DFT results

According to HSE, substitutional cobalt on the zirconium site in monoclinic zirconium(IV) oxide (charge -2, spin 3/2, about C1 symmetry, nucleus: O with 3 Zr at 2.10 to 2.19 Å and 1 Co at 2.32 Å, 2.32 Å from the atom with the most spin) has a ¹⁷O A-tensor eigenvalue of smallest magnitude of -6.71 MHz, an intermediate-magnitude principal value of the ¹⁷O hyperfine tensor of -6.86 MHz, a ¹⁷O A-tensor eigenvalue of largest magnitude of -12.0 MHz and a core-polarization contribution to the ¹⁷O isotropic hyperfine coupling constant of 0.77 MHz.
At the HSE level, a pair made of an oxygen monovacancy and substitutional fluorine on the oxygen site in zirconium(IV) silicate (space group I41/amd) (charge 0, spin 1/2, about Cs symmetry, nucleus: O with 1 Si at 1.63 Å and 2 Zr at 2.14 to 2.26 Å, 3.05 Å from the atom with the most spin, mean of 2 alike) (remark: this charge is never the stable one) shows a ¹⁷O A-tensor eigenvalue of smallest magnitude of -18.2 MHz, an intermediate-magnitude principal value of the ¹⁷O hyperfine tensor of -18.3 MHz, a ¹⁷O A-tensor eigenvalue of largest magnitude of -34.3 MHz and a core-polarization contribution to the ¹⁷O isotropic hyperfine coupling constant of 3.91 MHz.
At the HSE level, substitutional scandium on the hafnium site in hafnium(IV) silicate (space group I41/amd) (charge +1, spin 1, about C1 symmetry, nucleus: O with 1 Si at 1.60 Å, 1 Hf at 2.19 Å and 1 Sc at 2.29 Å, 2.73 Å from the atom with the most spin) (remark: a lower, rearranged state exists) shows a ¹⁷O A-tensor eigenvalue of smallest magnitude of 2.39 MHz, an intermediate-magnitude principal value of the ¹⁷O hyperfine tensor of -4.76 MHz, a ¹⁷O A-tensor eigenvalue of largest magnitude of -13.8 MHz and a core-polarization contribution to the ¹⁷O isotropic hyperfine coupling constant of 6.28 MHz.
According to HSE, Co on Ti's site in anatase TiO2 (space group I41/amd) (charge 0, spin 1/2, about C2v symmetry, nucleus: O with 1 Co at 1.92 Å and 2 Ti at 1.92 Å, 1.92 Å from the atom with the most spin) (remark: a lower, rearranged state exists) has a ¹⁷O A-tensor eigenvalue of smallest magnitude of -1.12 MHz, an intermediate-magnitude principal value of the ¹⁷O hyperfine tensor of -3.55 MHz, a ¹⁷O A-tensor eigenvalue of largest magnitude of 7.01 MHz and a core-polarization contribution to the ¹⁷O isotropic hyperfine coupling constant of -3.13 MHz.
According to HSE, a pair made of substitutional silicon on the germanium site and substitutional aluminum on the germanium site in rutile germanium(IV) oxide (charge 0, spin 1/2, about Cs symmetry, nucleus: O with 3 Ge at 1.89 to 1.90 Å, 2.7 Å from the atom with the most spin, mean of 2 alike) has a ¹⁷O A-tensor eigenvalue of smallest magnitude of 1.70 MHz, an intermediate-magnitude principal value of the ¹⁷O hyperfine tensor of 2.00 MHz, a ¹⁷O A-tensor eigenvalue of largest magnitude of -9.89 MHz and a core-polarization contribution to the ¹⁷O isotropic hyperfine coupling constant of 2.93 MHz.
According to HSE, Ta on Hf's site next to Y on Hf's site in monoclinic HfO2 (space group P21/c) (charge -1, spin 1/2, about C1 symmetry, nucleus: O with 1 Ta at 2.03 Å and 2 Hf at 2.07 to 2.12 Å, 2.03 Å from the atom with the most spin) has a ¹⁷O A-tensor eigenvalue of smallest magnitude of -2.61 MHz, an intermediate-magnitude principal value of the ¹⁷O hyperfine tensor of 6.39 MHz, a ¹⁷O A-tensor eigenvalue of largest magnitude of 8.40 MHz and a core-polarization contribution to the ¹⁷O isotropic hyperfine coupling constant of 0.74 MHz.
At the HSE level, substitutional calcium on the gallium site in β-gallium sesquioxide (space group C2/m) (charge 0, spin 1/2, on the Ga site with 6 O at a mean 2.00 Å, about C1 symmetry, nucleus: O with 2 Ga at 1.91 to 2.07 Å and 1 Ca at 2.32 Å, with the most spin) shows a ¹⁷O A-tensor eigenvalue of smallest magnitude of 70.3 MHz, an intermediate-magnitude principal value of the ¹⁷O hyperfine tensor of 73.4 MHz, a ¹⁷O A-tensor eigenvalue of largest magnitude of -308 MHz and a core-polarization contribution to the ¹⁷O isotropic hyperfine coupling constant of 107 MHz.
According to HSE, Ir on Ti's site in tetragonal SrTiO3 (space group I4/mcm) (charge +2, spin 3/2, about C1 symmetry, nucleus: O with 1 Ir at 1.89 Å, 1 Ti at 2.13 Å and 2 Sr at 2.72 to 2.76 Å, 1.89 Å from the atom with the most spin) (remark: some of the distortion may be the host's own) has a ¹⁷O A-tensor eigenvalue of smallest magnitude of 7.48 MHz, an intermediate-magnitude principal value of the ¹⁷O hyperfine tensor of -11.8 MHz, a ¹⁷O A-tensor eigenvalue of largest magnitude of -13.4 MHz and a core-polarization contribution to the ¹⁷O isotropic hyperfine coupling constant of 10.4 MHz.
According to HSE, a pair made of substitutional germanium on the yttrium site and substitutional calcium on the yttrium site in cubic yttrium sesquioxide (charge +1, spin 1/2, on the Y site with 6 O at a mean 2.28 Å and the Y site with 6 O at a mean 2.28 Å, about C1 symmetry, nucleus: O with 1 Ge at 1.81 Å and 3 Y at 2.46 to 2.68 Å, 2.76 Å from the atom with the most spin) has a ¹⁷O A-tensor eigenvalue of smallest magnitude of 1.92 MHz, an intermediate-magnitude principal value of the ¹⁷O hyperfine tensor of 2.20 MHz, a ¹⁷O A-tensor eigenvalue of largest magnitude of -25.6 MHz and a core-polarization contribution to the ¹⁷O isotropic hyperfine coupling constant of 7.62 MHz.
According to HSE, Al on Zr's site next to interstitial H in HfZrO4 (space group Pc) (polar orthorhombic phase, Hf and Zr in alternate (001) planes, charge +1, spin 1/2, about C1 symmetry, nucleus: O with 1 Al at 1.97 Å, 2 Hf at 2.16 to 2.27 Å and 1 Zr at 2.39 Å, 2.53 Å from the atom with the most spin) (remark: a lower, rearranged state exists) has a ¹⁷O A-tensor eigenvalue of smallest magnitude of -0.12 MHz, an intermediate-magnitude principal value of the ¹⁷O hyperfine tensor of -0.16 MHz, a ¹⁷O A-tensor eigenvalue of largest magnitude of -11.3 MHz and a core-polarization contribution to the ¹⁷O isotropic hyperfine coupling constant of 2.85 MHz.
At the HSE level, P on C's site next to interstitial O in 4H-SiC (space group P63mc) (4H polytype, charge 0, spin 1/2, on the quasi-cubic site of C, about C1 symmetry, nucleus: O with 1 P at 1.56 Å and 1 Si at 1.62 Å, part of the defect, 1.62 Å from the atom with the most spin) (remark: this charge is never the stable one; probably depends on the cell's size; sensitive to the k-mesh) shows a ¹⁷O A-tensor eigenvalue of smallest magnitude of -46.9 MHz, an intermediate-magnitude principal value of the ¹⁷O hyperfine tensor of -48.1 MHz, a ¹⁷O A-tensor eigenvalue of largest magnitude of -50.7 MHz and a core-polarization contribution to the ¹⁷O isotropic hyperfine coupling constant of -1.11 MHz.
At the HSE level, a pair made of substitutional zirconium on the silicon site and substitutional carbon on the silicon site in alpha-quartz silicon(IV) oxide (charge -1, spin 1/2, about C1 symmetry, nucleus: O with 2 Si at 1.60 Å, 2.72 Å from the atom with the most spin) (remark: a lower, rearranged state exists) shows a ¹⁷O A-tensor eigenvalue of smallest magnitude of -5.13 MHz, an intermediate-magnitude principal value of the ¹⁷O hyperfine tensor of -5.29 MHz, a ¹⁷O A-tensor eigenvalue of largest magnitude of -12.3 MHz and a core-polarization contribution to the ¹⁷O isotropic hyperfine coupling constant of 1.45 MHz.
At the HSE level, an oxygen monovacancy in hexagonal lanthanum sesquioxide (space group P-3m1) (charge -2, spin 1, on the O site with 4 La at a mean 2.39 Å, about C3v symmetry, nucleus: O with 4 La at 2.35 to 2.48 Å, 8.49 Å from the atom with the most spin) shows a ¹⁷O A-tensor eigenvalue of smallest magnitude of 2.25 MHz, an intermediate-magnitude principal value of the ¹⁷O hyperfine tensor of 2.25 MHz, a ¹⁷O A-tensor eigenvalue of largest magnitude of 2.75 MHz and a core-polarization contribution to the ¹⁷O isotropic hyperfine coupling constant of -0.07 MHz.
According to HSE, a pair made of the oxygen self-interstitial and substitutional yttrium on the aluminum site in alpha-aluminum(III) oxide (space group R-3c) (charge +2, spin 1, about C1 symmetry, nucleus: O with 3 Al at 1.88 to 2.00 Å and 1 O at 2.16 Å, with the most spin) has a ¹⁷O A-tensor eigenvalue of smallest magnitude of 28.7 MHz, an intermediate-magnitude principal value of the ¹⁷O hyperfine tensor of 28.8 MHz, a ¹⁷O A-tensor eigenvalue of largest magnitude of -135 MHz and a core-polarization contribution to the ¹⁷O isotropic hyperfine coupling constant of 46.2 MHz.
According to HSE, N on O's site next to a vacancy of O in MgO (space group Fm-3m) (charge 0, spin 1/2, about C2v symmetry, nucleus: O with 6 Mg at 2.09 to 2.13 Å, 2.09 Å from the atom with the most spin, mean of 4 alike) has a ¹⁷O A-tensor eigenvalue of smallest magnitude of -13.2 MHz, an intermediate-magnitude principal value of the ¹⁷O hyperfine tensor of -13.2 MHz, a ¹⁷O A-tensor eigenvalue of largest magnitude of -22.3 MHz and a core-polarization contribution to the ¹⁷O isotropic hyperfine coupling constant of 2.14 MHz.
According to HSE, a pair made of substitutional magnesium on the zinc site and substitutional lithium on the zinc site in zinc monoxide (charge 0, spin 1/2, about Cs symmetry, nucleus: O with 4 Zn at 1.95 to 1.99 Å, 3.05 Å from the atom with the most spin, mean of 2 alike) has a ¹⁷O A-tensor eigenvalue of smallest magnitude of 3.88 MHz, an intermediate-magnitude principal value of the ¹⁷O hyperfine tensor of 3.96 MHz, a ¹⁷O A-tensor eigenvalue of largest magnitude of -20.0 MHz and a core-polarization contribution to the ¹⁷O isotropic hyperfine coupling constant of 6.81 MHz.
According to HSE, Mg on C's site next to O on C's site in C (space group Fd-3m) (charge +1, spin 3/2, about Cs symmetry, nucleus: O with 2 C at 1.42 Å and 1 Mg at 1.72 Å, part of the defect, 2.09 Å from the atom with the most spin) (remark: the ground state is unsure) has a ¹⁷O A-tensor eigenvalue of smallest magnitude of -50.7 MHz, an intermediate-magnitude principal value of the ¹⁷O hyperfine tensor of -51.1 MHz, a ¹⁷O A-tensor eigenvalue of largest magnitude of -66.4 MHz and a core-polarization contribution to the ¹⁷O isotropic hyperfine coupling constant of 3.37 MHz.
At the HSE level, B on Si's site next to P on Si's site in Si2N2O (space group Cmc21) (charge +1, spin 1/2, about C1 symmetry, nucleus: O with 2 Si at 1.61 to 1.65 Å, 2.69 Å from the atom with the most spin) (remark: not fully relaxed) shows a ¹⁷O A-tensor eigenvalue of smallest magnitude of -7.86 MHz, an intermediate-magnitude principal value of the ¹⁷O hyperfine tensor of -7.95 MHz, a ¹⁷O A-tensor eigenvalue of largest magnitude of -20.7 MHz and a core-polarization contribution to the ¹⁷O isotropic hyperfine coupling constant of 3.13 MHz.